Calculated properties

Q: What does r²SCAN give for Cs2CaI2Cl2 [I4/mmm] (remark: doubtful: the cell and its end members may not have kept one structure)?
A: The enthalpy of mixing ΔH_mix from the I4/mmm end members Cs2CaI4 and Cs2CaCl4 is 76.97 meV atom⁻¹.

Q: What does PET-MAD-S 1.6 (machine-learned potential) give for CaCs2ICl3 [Immm, orthorhombic] (remark: doubtful: the cell and its end members may not have kept one structure)?
A: The enthalpy of mixing ΔH_mix from the I4/mmm end members Cs2CaI4 and Cs2CaCl4 is 61.14 meV atom⁻¹.